Simulation summary

## F_W in the outermost atomic layer of W(110), F moves off-site on relaxation
rev-vdW-DF2 results
remark: metastable, as the impurity lies lower away from the site
height of F above the clean surface's top atoms: 1.28 Å
displacement of F from the lattice site: 1.95 Å
distance from F to the nearest W: 2.13 Å
Bader charge of F: -0.72 e
largest displacement of a host atom: 0.10 Å

## transition-state structure for F diffusing into the Ru(0001) slab, 1.7 F atoms/nm², between its most stable site on the surface and that 2.15 to 4.3 Å deep
rev-vdW-DF2 results
height of F above the clean surface's top atoms: -2.07 Å
distance from F to the nearest Ru: 1.88 Å
Bader charge of F: -0.67 e

## F_Ti defect at a depth of 4.2 Å in Si-terminated C49-TiSi2(021), axes a < c < b, F relaxes off the site
rev-vdW-DF2 results
remark: the real surface would probably be partly covered by its own adatoms
height of F above the clean surface's top atoms: -4.32 Å
displacement of F from the lattice site: 1.14 Å
distance from F to the nearest Si: 1.86 Å
Bader charge of F: -0.96 e
largest displacement of a host atom: 0.28 Å

## F incorporated interstitially just under the mixed Ni–Si termination of NiSi(111), axes b < a < c, the most weakly bound atom of an adsorbed layer of 10.4 F atoms/nm² (8 per cell), with the others left on the surface, most stable site 2.15 to 4.3 Å deep
rev-vdW-DF2 results
remark: a host atom moved far off its site
height of F above the clean surface's top atoms: -3.51 Å
distance from F to the nearest Si: 1.81 Å
distance from F to the nearest Ni: 2.08 Å
distance from F to the nearest other F of the layer: 5.58 Å
Bader charge of F: -0.86 e